## LaMnCoGe2 in I-4m2
LDA results
remark: doubtful: it includes the strain energy of another functional's geometry
enthalpy of mixing ΔH_mix from the I4/mmm end members LaMn2Ge2 and LaCo2Ge2: -13.91 meV atom⁻¹

## La2MnCo3Ge4 in C222
PBEsol results
remark: doubtful: the cell and its end members may not have kept one structure
enthalpy of mixing ΔH_mix from the I4/mmm end members LaMn2Ge2 and LaCo2Ge2: 3.795 meV atom⁻¹